First-principles data

crystal; case; method; remark; ε(+1/0) − E_VBM, 4H-SiC [eV]
interstitial H near the interface of nitrided SiO2 on 4H-SiC(11-20); 1.5 Å into the amorphous SiO2 from interface 2, bonded to 1 N at charge +1, bonded to 1 Si at charge -1; TASK; "one site in one model; one charge is only metastable; the defect moves or rebonds away from this site; its depth differs with its charge; the same calculation in HSE06 missed its lab check"; 3.09